Within rev-vdW-DF2//r2SCAN+rVV10, the reaction HfCl4 → HfCl3* + Cl* at a full inhibitor layer of CF3C2H4SH (bound by CF3C2H4SH → C3H4SF3* + ½ H2; 5.7 per nm²) on bare Ru(0001) (1.57 nm² cell) (remark: not checked against measurements; an inhibitor lifts off the surface, over an unknown barrier; includes a rearrangement of the surface; the inhibitors move aside, over an unknown barrier; the top may be a constrained point on the way into the layer) is found to have a transition-state energy (relative to the separated reactants) of 3.01 eV and a shift of the transition-state energy by the inhibitor (inhibited less uninhibited surface, each at its best site) of 5.34 eV.
Within rev-vdW-DF2//r2SCAN+rVV10, MoO2Cl2 adsorbed on a full inhibitor layer of benzaldehyde (bound by benzaldehyde → benzaldehyde*; 2.2 per nm²), less one molecule per cell, on TiN (100), bare (1.78 nm² of surface per supercell) (remark: not checked against measurements) is found to have a molecular adsorption energy (negative if bound) of -4.05 eV.
The reaction O-H* + HfCl4 → O-HfCl3* + HCl at a full inhibitor layer of benzotriazole (bound by benzotriazole + OH* → C6H4N3* + H2O; 4.2 per nm²), less one molecule per cell, on a-HfO2 slab with 6.7 surface OH per nm² (1.19 nm² periodic slab, gas held at 10 Pa) was studied in transition-state theory on optB88-vdW//r2SCAN+rVV10 (remark: not checked against measurements; an unconfirmed saddle; one patch of a glass that a learned potential made; with estimated vibrations), where its Arrhenius activation energy of the reaction from the adsorbed state (250 °C) equals 1.07 eV, its log10 of the rate constant of the reaction from the adsorbed state in s⁻¹ (250 °C) equals 2.8 and its log10 of the reaction probability per collision (250 °C) equals -5.1.
Within ωB97M-V//r2SCAN+rVV10, (cyclopentadienyl)tris(dimethylamido)hafnium adsorbed on (101) surface of α-cristobalite SiO2 with an areal chlorine density of 4.9 nm⁻² (1.63 nm² of surface per supercell) (remark: not checked against measurements) is found to have a molecular adsorption energy (negative if bound) of -0.73 eV.
Within transition-state theory on rev-vdW-DF2//r2SCAN+rVV10, the reaction [CH3S]* + Ru(tmm)(CO)3 → [CH3S]Ru(tmm)(CO)2* + CO (Ru(tmm)(CO)3 = tricarbonyl(trimethylenemethane)ruthenium) at a full inhibitor layer of methanethiol (bound by MeSH → CH3S* + ½ H2; 6.1 per nm²) on clean Cu(111) surface (1.48 nm² periodic slab, gas held at 10 Pa) (remark: not checked against measurements; an unconfirmed saddle; with estimated vibrations) is found to have a log10 of the net rate per site in s⁻¹, ignoring competing reactions (150 °C) of -20.3, a log10 of the net rate per site in s⁻¹, ignoring competing reactions (250 °C) of -16.6 and a log10 of the net rate per site in s⁻¹, ignoring competing reactions (350 °C) of -14.1.
Within transition-state theory on optB88-vdW//r2SCAN+rVV10, HfCl4 adsorbed on a full inhibitor layer of (tert-butyl)(dimethylamino)dimethylsilane (bound by SiMe2(tBu)(NMe2) → SiC8H20N* + ½ H2; 2.0 per nm²), less one molecule per cell, on clean W(110) surface (1.48 nm² periodic slab, gas held at 10 Pa) (remark: not checked against measurements; with estimated vibrations) is found to have a log10 of the equilibrium fractional coverage by the intact molecule, ignoring reactions (250 °C) of 0.0.
Within r2SCAN+rVV10, the reaction Ru(PhEt)(Et-chd) → Ru(PhEt)* + Et-chd (Ru(PhEt)(Et-chd) = (1-ethyl-1,4-cyclohexadiene)(ethylbenzene)ruthenium) on silicon (100) surface, 2×1 dimer reconstruction, with one chlorine atom on each dimer atom (1.18 nm² of surface per supercell) is found to have a length of the new Ru-Cl bond in the product of 2.43 Å.
Within transition-state theory on HSE06-D3(BJ)//r2SCAN+rVV10, the reaction [C6H12BO2]* + Ru(tmm)(CO)3 → [C6H12BO2]Ru(tmm)(CO)2* + CO (Ru(tmm)(CO)3 = tricarbonyl(trimethylenemethane)ruthenium) at a full inhibitor layer of pinacolborane (bound by HBpin + H* → BC6H12O2* + H2; 1.7 per nm²), less one molecule per cell, on a-Si3N4 with 4.3 NH2/nm² and 4.3 NH/nm² (1.16 nm² periodic slab, gas held at 10 Pa) (remark: not checked against measurements; its edge-sharing tetrahedra may be unusually reactive; one patch of a glass that a learned potential made; the slab has a lower form; with estimated vibrations) is found to have a log10 of the rate constant of the reaction from the adsorbed state in s⁻¹ (250 °C) of -6.8.
The reaction Ru(tmm)(CO)3 → Ru(tmm)(CO)2* + CO (Ru(tmm)(CO)3 = tricarbonyl(trimethylenemethane)ruthenium) at a full inhibitor layer of butanethiol (bound by BuSH + OH* → C4H9S* + H2O; 5.8 per nm²), less one molecule per cell, on hydroxylated hexagonal La2O3(0001), with 10.0 OH per nm² (1.20 nm² cell) was studied in rev-vdW-DF2//r2SCAN+rVV10 (remark: not checked against measurements; from a constrained structure, not a true saddle; the slab has a lower form; the surface has many forms, and lower ones may exist), where its transition-state energy (relative to the separated reactants) equals 3.47 eV, its activation barrier (from the adsorbed state) equals 4.06 eV and its shift of the transition-state energy by the inhibitor (inhibited less uninhibited surface, each at its best site) equals 2.46 eV.
Within transition-state theory on ωB97M-V//r2SCAN+rVV10, tricarbonyl(2,3-dimethylbutadiene)ruthenium adsorbed on clean amorphous Al2O3 (1.11 nm² periodic slab, gas held at 10 Pa) (remark: not checked against measurements; one patch of a glass that a learned potential made) is found to have a log10 of the equilibrium fractional coverage by the intact molecule, ignoring reactions (250 °C) of -5.2.
MoO2Cl2 adsorbed on a full inhibitor layer of butanethiol (bound by BuSH → C4H9S* + ½ H2; 7.0 per nm²) on clean Rh(111) surface (0.99 nm² periodic slab, gas held at 10 Pa) was studied in transition-state theory on r2SCAN+rVV10 (remark: not checked against measurements; r2SCAN+rVV10's magnetism here may be an artefact; with estimated vibrations), where its log10 of the equilibrium fractional coverage by the intact molecule, ignoring reactions (400 °C) equals -9.3.
MoCl5 adsorbed on a full inhibitor layer of hexanethiol (bound by HexSH → C6H13S* + ½ H2; 5.9 per nm²), less one molecule per cell, on clean Mo(110) surface (1.54 nm² periodic slab, gas held at 10 Pa) was studied in transition-state theory on rev-vdW-DF2//r2SCAN+rVV10 (remark: not checked against measurements; it binds more strongly between the inhibitors; the adsorbed precursor is ionized, so this holds only at about one per cell; the reference layer relaxed to a lower form; with estimated vibrations), where its log10 of the equilibrium fractional coverage by the intact molecule, ignoring reactions (400 °C) equals -3.1.